With r2SCAN+rVV10, we obtain for the reaction N (adatom) + Sb (top layer) → N (top layer) + Sb (adatom) (incorporation of an adatom) on clean Si(001)-2×1, with its top layer of Sb (2.36 nm² cell) (remark: includes a rearrangement of the surface) a mean length of the N atom's bonds to the host (in the top layer) of 1.88 Å.
With r2SCAN+rVV10, we obtain for the reaction N (adatom) + As (top layer) → N (top layer) + As (adatom) (incorporation of an adatom) on clean (110) surface of InAs (1.57 nm² supercell) (remark: includes a rearrangement of the surface) a mean length of the N atom's bonds to the host (in the top layer) of 2.09 Å.
Calculations on a neutral N atom on Si's site in clean Si(001)-2×1, with its top layer of P (2.36 nm² cell) with r2SCAN+rVV10 yield a mean length of the N atom's bonds to the host (in the ninth atomic layer) of 1.84 Å.